Calculated properties

first transition state for Si-Ge bond cleavage by F⁻ in the SiGe cluster model Si(OH)3-Ge(GeH3)3 in water, 3 further explicit waters, etchant at 1 mol/L, associative path; at this point: Si-F forms
functional: ωB97M-V/SMD//B3LYP-D4
Si-Ge Wiberg bond order (bond to the leaving group): 0.83
IAO atomic charge at the Si centre: 1.61 e
leaving Ge atom charge (IAO): -0.23 e
Wiberg bond index of the forming Si–F bond: 0.20

first transition state in the aqueous oxidation of the Si-Ge bond of Si(OH)-Ge at a corner of a ten-atom cage cut from silicon and capped with H, as on a (111) face, with Si elsewhere (a cluster model of SiGe) by H2O2, 3 further explicit waters, etchant at 1 mol/L, multistep oxidation; at this point: Si-O forms and H transfer
functional: ωB97M-V/SMD//B3LYP-D4
Si-Ge Wiberg bond order (bond to the leaving group): 0.76
IAO atomic charge at the Si centre: 0.71 e
leaving Ge atom charge (IAO): -0.10 e
Wiberg bond index of the forming Si–O bond: 0.32